Simulation summary

ωB97M-V//r2SCAN+rVV10 with a CCSD(T) cluster correction run on β-Si3N4(0001) with 6.0 NH2 and 6.0 NH per nm², reaction N-H* + ZnEt2 → N-ZnEt* + C2H6 (first ligand exchange), 1.50 nm² cell (remark: r2SCAN+rVV10 missed its lab check on barriers) finished: barrier height referenced to the adsorbed state = 1.40 eV, relative energy of the transition state (zero = separated reactants) = 0.59 eV, reverse reaction barrier relative to the adsorbed product state = 1.90 eV, effective energy barrier including the desorption step (largest climb from any state to any later state) = 1.40 eV
rev-vdW-DF2//r2SCAN+rVV10 run on bare TiN(100), reaction MoOCl4 → MoOCl3* + Cl* at a full inhibitor layer of aniline (bound by aniline → C6H6N* + ½ H2; 4.5 per nm²), 1.78 nm² cell (remark: not checked against measurements; an unconfirmed saddle; its electronic state is in doubt; the adsorbed precursor is ionized, so this holds only at about one per cell; the top may be a constrained point on the way into the layer) finished: surface reaction barrier starting from the adsorbed state = 1.18 eV
r2SCAN+rVV10 run on SiOCH model surface of methylated a-SiO2 (2.8 Si-CH3/nm², 1.4 OH/nm²), reaction OH* + EtOH → OEt* + H2O (EtOH = ethanol), simulation cell cross-section 1.45 nm² (remark: this method missed its lab check on barriers; one patch of a glass that a learned potential made; the slab may have a lower form) finished: surface reaction barrier starting from the adsorbed state = 1.24 eV, ΔE_TS (vs. separated reactants) = 0.47 eV
r2SCAN+rVV10 run on germanium (100)-(2×1) surface passivated with one OH and one H per dimer, OH groups in a line on one side of the dimer row, reaction O-H* + SiH3(NiPr2) → O-SiH3* + HNiPr2 (first ligand exchange), periodic surface cell, 1.28 nm² (remark: this method missed its lab check on barriers; a higher saddle may lie on the way) finished: barrier height referenced to the adsorbed state = 0.50 eV, relative energy of the transition state (zero = separated reactants) = -0.26 eV
RPBE//r2SCAN+rVV10 run on hydroxylated monoclinic HfO2(-111) with 2.3×10¹⁴ cm⁻² terminal and 2.3×10¹⁴ cm⁻² bridging OH groups, reaction O-H* + O-Hf(NEt2)3* → (O)2Hf(NEt2)2* + HNEt2 (later ligand exchange; following O-H* + Hf(NEt2)4 → O-Hf(NEt2)3* + HNEt2; the grafted Hf is bonded to two O of the surface), periodic surface cell, 1.31 nm² (remark: r2SCAN+rVV10 missed its lab check on barriers; a higher saddle may lie on the way) finished: activation barrier = 0.45 eV, reverse reaction barrier relative to the adsorbed product state = 0.62 eV, effective energy barrier including the desorption step (largest climb from any state to any later state) = 0.45 eV
RPBE//r2SCAN+rVV10 run on otherwise H-passivated Si(110) surface, reaction H2S(g) → SH* + H* (dissociative adsorption) at two bonded surface atoms (bare Si and bare Si), periodic surface cell, 1.25 nm² (remark: r2SCAN+rVV10 missed its lab check on barriers) finished: barrier height referenced to the adsorbed state = 0.13 eV, relative energy of the transition state (zero = separated reactants) = -0.15 eV, reverse barrier = 1.93 eV
HSE06-D3(BJ)//r2SCAN+rVV10 with a ωB97M-V cluster correction run on hydrogen-terminated Si(001)-2×1 surface, reaction SiH3CH3(g) + H* → SiH2CH3* + H2(g) (exchange with a surface group; the two bonds swap partners) at a surface Ge atom next to Si, slab area 2.36 nm² per cell (remark: not checked against measurements) finished: E_act (adsorbed reactants → TS) = 2.30 eV, transition state energy E_TS referenced to the non-interacting reactants = 1.98 eV, overall E_a (max. rise from any state to a later state, incl. desorption) = 2.30 eV
HSE06-D3(BJ)//r2SCAN+rVV10 run on a-TiO2 (4.1 OH/nm²), reaction O-H* + MoOCl4 → O-MoOCl3* + HCl, simulation cell cross-section 1.46 nm² (remark: r2SCAN+rVV10 missed its lab check on barriers; a lower path may exist; one patch of a glass that a learned potential made) finished: surface reaction barrier starting from the adsorbed state = 0.65 eV, ΔE_TS (vs. separated reactants) = -0.70 eV
r2SCAN+rVV10 run on bare WC(0001), ending in W, reaction Ru(EtCp)2 → C14H17Ru* + H* (by C-H scission; Ru(EtCp)2 = bis(ethylcyclopentadienyl)ruthenium) at a full inhibitor layer of aniline (bound by aniline → C6H6N* + ½ H2; 3.4 per nm²), less one molecule per cell,, 0.88 nm² cell (remark: not checked against measurements; crowded by its periodic images) finished: surface reaction barrier starting from the adsorbed state = 0.69 eV
r2SCAN+rVV10 run on Cu2O(100) model of the Cu native oxide, with 5.6 bridging OH sites per nm², reaction O-H* + Hf(NO3)4 → O-Hf(NO3)3* + HNO3, simulation cell cross-section 1.43 nm² (remark: this method missed its lab check on barriers) finished: surface reaction barrier starting from the adsorbed state = 0.55 eV, ΔE_TS (vs. separated reactants) = -1.35 eV
rev-vdW-DF2//r2SCAN+rVV10 run on bare ruthenium(0001), reaction [C2F3O2]* + Hf(NMe2)4 → NMe2* + [C2F3O2]Hf(NMe2)3* (Hf(NMe2)4 = tetrakis(dimethylamido)hafnium) at a full inhibitor layer of CF3COOH (bound by CF3COOH → C2O2F3* + ½ H2; 6.3 per nm²), less one molecule per cell,, simulation cell cross-section 1.57 nm² (remark: not checked against measurements; from a constrained structure, not a true saddle; the adsorbed precursor is ionized, so this holds only at about one per cell) finished: surface reaction barrier starting from the adsorbed state = 2.06 eV
HSE06-D3(BJ)//r2SCAN+rVV10 run on fluorinated monoclinic ZrO2(-111), with 18.0 F per nm², etch step *ZrF5 + *O + HF(g) + HF(g) → *ZrF5-F + *O-H + HF(g) (HF splitting its H-F bond over ZrF5 and O, with a second HF as the proton's relay), supercell cross-section 1.33 nm² (remark: not checked against measurements; a higher saddle may lie on the way; other bonds change too; the barrier may be largely the molecule's release from another site; the saddle covers only a later part of the step; the surface is metastable, as it has a lower form) finished: E_act (adsorbed reactants → TS) = 1.87 eV, transition state energy E_TS referenced to the free reactants = 0.52 eV